Computed values

Formula & Theory & Remark & Thermochemical threshold energy at 0 K [eV] \\
\hline
gas-phase ion-pair formation e⁻ + Mo(iPr)F5 → Mo(iPr)F4⁺ (as loosely held pieces) + F⁻ + e⁻ & B2GP-PLYP-D3(BJ)//ωB97X-D3(BJ) & not checked against measurements; a ground state's spin is unsure; DFT may falsely share the charge between the ion's pieces & 8.71 \\